Simulation summary

nickel disilicide (NiSi2) (Fm-3m), CaF2-type, under uniaxial tensile stress along [111] by r2SCAN meta-GGA (remark: past the first instability in r2SCAN) -> true tensile stress (at 27.5% tensile strain) 26.6 GPa, true tensile stress (at 30% tensile strain) 26.9 GPa, true tensile stress (at 32.5% tensile strain) 26.1 GPa